## Ca2Mn3Ni3Al2B2 (P6mm)
r2SCAN results
net magnetic moment μ: 0.00 Bohr magnetons per atom

## Ru3P4 (Pbam)
r2SCAN+rVV10 results
E_form: -0.52 eV per atom

## Hf2ON2 (C2/m)
evGW0 from r2SCAN results
smallest direct gap from eigenvalue self-consistent GW0: 4.04 eV

## Y2Co3Zn14 (R-3m)
r2SCAN results
E_form: -0.24 eV per atom

## GeWO4(010) surface (Pnna, orthorhombic)
r2SCAN results
surface energy σ: 0.21 J m⁻²

## HfCo2Bi (P63/mmc)
r2SCAN+rVV10 results
calculated band gap: 0.00 eV

## Ru7C (R-3m, rhombohedral)
r2SCAN results
volume per atom: 12.8 Å^3/atom

## CrRuO4 (P2_1/c, monoclinic)
r2SCAN results
shear modulus G: 93 GPa
elastic modulus: 245 GPa